First-principles data

PET-OMat-S (machine-learned potential) predicts that trigonal YLu2Cd3 in P-3m1, no. 164 has a bulk modulus of 58 GPa.

PET-OMat-S (machine-learned potential) gives trigonal VMn3Ge2C2 in P3m1, no. 156 a bulk modulus of 164 GPa.

DFT (PBEsol) gives hexagonal Cr2InB in P63/mmc, no. 194 a bulk modulus of 164 GPa.

DFT (PBEsol) gives orthorhombic KGaH2 in Cmcm, no. 63 a bulk modulus of 21 GPa.

PET-OMat-S (machine-learned potential) gives In8PAs7 in R3m a bulk modulus of 49 GPa.

PET-OMat-S+D3(BJ) (machine-learned potential) gives cubic MgTiRhAl in F-43m, no. 216 a bulk modulus of 139 GPa.

Experimentally, NaF (Fm-3m) has a bulk modulus of 48.5 GPa (single crystal, 300 K, from measured single-crystal elastic constants). DFT-LDA predicts that rock-salt NaF in Fm-3m has a bulk modulus of 63 GPa.

hybrid DFT (HSE06) gives tetragonal TaNiAl2 in P4/mmm, no. 123 a bulk modulus of 170 GPa.

hybrid DFT (HSE06) predicts that monoclinic ordered Mo0.5W0.5TiSiGe3 in C2, no. 5 has a bulk modulus of 158 GPa.

DFT (PBEsol) gives orthorhombic ordered Hg0.5Mg0.5S0.75Se0.25 in Pmm2, no. 25 a bulk modulus of 56 GPa.

PET-OMat-S (machine-learned potential) gives Ca4N2HI in R-3m a bulk modulus of 50 GPa.

SevenNet-0 (machine-learned potential) gives Li3HF2 in Immm a bulk modulus of 36 GPa.

DFT (PBEsol) gives orthorhombic K2CdFCl3 in Immm, no. 71 a bulk modulus of 28 GPa.

DFT (PBEsol) gives orthorhombic SiTeS in I212121, no. 24 a bulk modulus of 22 GPa.

MACE-MPA-0 (machine-learned potential) gives CrReNi8 in P4/m a bulk modulus of 223 GPa.

hybrid DFT (HSE06) predicts that tetragonal FeCuZn6 in P4/mmm, no. 123 (remark: not the ground state) has a bulk modulus of 94 GPa.

SevenNet-0 (machine-learned potential) predicts that YZn2SbO6 in R3 has a bulk modulus of 144 GPa.

DFT (PBEsol) gives hexagonal Co6SiGe2 in P-62m, no. 189 a bulk modulus of 205 GPa.

DFT-LDA gives monoclinic Sb2STeSe in P2/m, no. 10 a bulk modulus of 42 GPa.

Measurements on AlAs (F-43m) find a bulk modulus of 78.1 GPa. DFT (r2SCAN) gives wurtzite AlAs in P63mc a bulk modulus of 76 GPa.

DFT (PBEsol) gives rhombohedral Ag2Si in R-3m, no. 166 a bulk modulus of 109 GPa.

PET-MAD-S 1.6 (machine-learned potential) gives Lu2CrO6 in I-42m a bulk modulus of 136 GPa.

PET-OMat-S (machine-learned potential) gives Sc3In2Al2N7 in R-3m a bulk modulus of 192 GPa.

hybrid DFT (HSE06) predicts that tetragonal SrScSb in I4/mmm, no. 139 has a bulk modulus of 47 GPa.